Calculated properties

formula	space group	functional	result
Al₃GaAg₄La₂	P-4m2	DFT (r2SCAN)	real part of the dielectric function at 633 nm -7.0; imaginary part of the dielectric constant at a wavelength of 633 nm 15
HfPdKF₇	Pnna	DFT (r2SCAN)	Bader partial charge averaged over K sites 0.92 e; Bader partial charge averaged over Pd sites 1.37 e; Bader partial charge averaged over Hf sites 2.91 e; Bader partial charge averaged over F sites -0.74 e
TiLiRb₂Br₆	C2/m	r2SCAN+U+rVV10	magnetization 0.039 T
C₂H₆MgO₆ (magnesium formate dihydrate)	Pbca	r2SCAN+rVV10	Pugh's ratio B/G 2.02; longitudinal wave speed cL 6.13 km s⁻¹; speed of sound (transverse waves) 3.35 km s⁻¹; mean sound speed 3.74 km s⁻¹; Debye temperature (ΘD) 542 K; amorphous limit of the lattice thermal conductivity 1.7 W/(m·K)
La₆SbAs₂Te₃	C2/m	r2SCAN+rVV10	minimum La–As interatomic distance 3.04 Å; minimum La–Sb interatomic distance 3.17 Å; minimum La–Te interatomic distance 3.22 Å
VSrAsO₆	P-31c	DFT (r2SCAN)	strontium electric field gradient (Vzz) -5.05 ×10²¹ V/m²; η of the EFG at Sr 0.00; modulus of the strontium nuclear quadrupole coupling e²Qq/h 37.3 MHz; highest pure quadrupole resonance frequency of strontium 6.21 MHz; vanadium electric field gradient (Vzz) 1.04 ×10²¹ V/m²; η of the EFG at V 0.00
IrRh₂Y	R-3m	DFT (r2SCAN)	formation energy from the elements -0.58 eV atom⁻¹
BiPdSb	Pmn2₁	r2SCAN+rVV10	colour parameter L* 85; CIELAB a* (+ red, − green) 0.00; b* 0.00; CIELAB chroma C* 1
CsRbPdS2	Imm2	r2SCAN+rVV10	minimum Pd–S interatomic distance 2.39 Å; minimum Cs–S interatomic distance 3.42 Å; minimum Rb–S interatomic distance 3.44 Å
Ir₆LaGe₃Si	P-6m2	DFT (r2SCAN)	optical absorption per unit volume of a small spherical particle in water between 400 and 700 nm 10 μm²/μm³; optical absorption per unit volume of a small spherical particle in water between 700 and 1350 nm 4.9 μm²/μm³
TcHg₂O₂F₄	C2/m	r2SCAN+rVV10	conduction-band effective mass 1.40 m_e
Cm₄Rh₃Cu	Pmm2	DFT (r2SCAN)	Drude plasma energy ħΩ_p 2.90 eV; root-mean-square Fermi velocity 3.45 ×10⁵ m/s; ρ0λ product 21.8 ×10⁻¹⁶ Ω m²; min. plasma freq. 2.59 eV; ωp,max 3.27 eV; resistivity–mean free path product along the best axis 17.6 ×10⁻¹⁶ Ω m²
ThPbK₂S₄	P2/m	r2SCAN+rVV10	per-atom electron population of the occupied K(3p) states 6.0; band center ε_3p − E_VBM of occupied K states -13.31 eV; per-atom electron population of the occupied Pb(6s) states 1.9; band center ε_6s − E_VBM of occupied Pb states -6.38 eV; per-atom electron population of the occupied Pb(6p) states 1.5; per-atom electron population of the occupied Th(6d) states 2.2
V2WCr	F-43m	DFT (r2SCAN)	reflectivity (450 nm) 55 %; reflectivity (550 nm) 59 %; reflectivity (633 nm) 60 %; reflectivity (650 nm) 60 %
La3Ag4Si4	Immm	DFT (r2SCAN)	Drude plasma energy ħΩ_p 2.61 eV; root-mean-square Fermi velocity 4.50 ×10⁵ m/s; ρ0λ product 35.2 ×10⁻¹⁶ Ω m²; min. plasma freq. 1.93 eV; ωp,max 3.40 eV; resistivity–mean free path product along the best axis 22.6 ×10⁻¹⁶ Ω m²
YbKBr₃	Cm	r2SCAN+rVV10	conduction-band effective mass 0.40 m_e
InZr₆Mg	P4/mmm	DFT (r2SCAN)	cell volume per atom 22.4 Å³ per atom
C₂₀H₁₄MnO₁₀	P-1	r2SCAN+rVV10	shear modulus 9.6 GPa; E-modulus 25.1 GPa; Poisson's ratio 0.30; crystal density 1.86 g/cm^3; inverse volume compressibility 18.3 GPa; universal anisotropy 5.8
CoNi₂Te₂	Ibam	DFT (r2SCAN)	Ni 3d contribution to N(EF) in states per eV per Ni atom 0.52; Co 3d contribution to N(EF) in states per eV per Co atom 0.56; Te 5s contribution to N(EF) in states per eV per Te atom 0.021; Te 5p contribution to N(EF) in states per eV per Te atom 0.24
PdSe₂ (palladium diselenide)	P2₁/c	r2SCAN+rVV10 shifted to the HSE06 gap	calculated offset of the absorption onset above the band gap 0.43 eV; energy at which direct absorption first reaches 10 per micrometre 1.89 eV; coefficient of direct absorption for 589 nm light 20 per μm; limiting efficiency of a 0.5-micrometre-thick solar cell based on the direct absorption spectrum 20.9 %
PtGdP	P-6m2	DFT (r2SCAN)	cell volume per atom 19.4 Å³ per atom
MoWNa₂O₆	P2₁/c	r2SCAN+U	mean Bader atomic volume of sodium 8.0 Å³; mean Bader atomic volume of tungsten 8.6 Å³; mean Bader atomic volume of molybdenum 10.3 Å³; mean Bader atomic volume of oxygen 13.3 Å³
CoLa₂O₅	Pnma	r2SCAN+U	minimum Co–O interatomic distance 1.75 Å; minimum La–O interatomic distance 2.34 Å
Zn₁₁RhLa	C2/m	DFT (r2SCAN)	K0 96 GPa
VBaAs₂O₈	P2₁/c	r2SCAN+U	largest on-site spin moment (sphere-integrated) 0.70 Bohr magnetons; energy change from the most favourable altermagnetic order to the most favourable competing order 0.0 meV per magnetic atom
IrAgLa₂O₆	R-3	DFT (r2SCAN)	formation energy from the elements -2.17 eV atom⁻¹
PdPbLi₂Cl₈	P-1	hybrid DFT (HSE06)	calculated minimum direct band gap 1.52 eV; calculated band gap including spin-orbit coupling 1.47 eV; calculated direct band gap with SOC 1.50 eV
Ni₂ScSi₃	I4/mmm	DFT (r2SCAN)	elastic modulus c11 257 GPa; elastic modulus c12 54.1 GPa; elastic modulus c13 119 GPa; elastic modulus c33 276 GPa; elastic modulus c44 93.4 GPa; elastic modulus c66 72.5 GPa
Ca2MgPd3Sb4	P-4m2	DFT (r2SCAN)	(ρλ)_max (worst transport axis) 61.9 ×10⁻¹⁶ Ω m²
Rh₄TmB₄	P4₂/nmc	DFT (r2SCAN)	Drude plasma energy ħΩ_p 3.79 eV; root-mean-square Fermi velocity 3.71 ×10⁵ m/s; ρ0λ product 13.8 ×10⁻¹⁶ Ω m²; min. plasma freq. 3.38 eV; ωp,max 3.98 eV; resistivity–mean free path product along the best axis 13.0 ×10⁻¹⁶ Ω m²
RhInGa2	Cmcm	DFT (r2SCAN)	interband ε2 at 3 eV 21; interband ε2 at 5 eV 9.6
CdCa₄F₁₀	R-3m	DFT (r2SCAN)	splitting of the top two valence bands 0.07 eV